Simulation summary

Within PBEsol on HSE06 geometries, the Ca–Li complex (Ca_Hf–Li_i) in baddeleyite-type hafnium oxide (charge 0, spin 1/2, about C1 symmetry, nucleus: Hf with 7 O at 2.04 to 2.24 Å, 3.43 Å from the atom with the most spin) (remark: this charge is never the stable one; the isotropic part lacks core polarization) is found to have an isotropic hyperfine coupling constant of ¹⁷⁷Hf of -8.44 MHz and a ¹⁷⁷Hf anisotropic hyperfine parameter b (A∥ = a + 2b) of 0.27 MHz.